With r²SCAN, we obtain for Sc3AuGa5 (P-62m, #189) a field gradient Vzz (Au) of -0.89 ×10²¹ V/m² and a field gradient's asymmetry (Au) of 0.00. With r²SCAN, we obtain for the 197Au Mössbauer spectrum of PtAg4Au (P4/mmm, #123) a quadrupole splitting (Au) of 0.65 mm/s, a field gradient Vzz (Au) of 6.12 ×10²¹ V/m² and a field gradient's asymmetry (Au) of 0.00. With r²SCAN, we obtain for the 197Au Mössbauer spectrum of Mg2NiAu (P4/mmm, #123) a quadrupole splitting (Au) of 1.62 mm/s, a field gradient Vzz (Au) of 15.2 ×10²¹ V/m² and a field gradient's asymmetry (Au) of 0.00. With r2SCAN+rVV10, we obtain for a NbAs (001)/Ti4O5 (001) stack (remark: the work of separation and contact potential missed their lab checks) a work of separation of 1.48 J/m².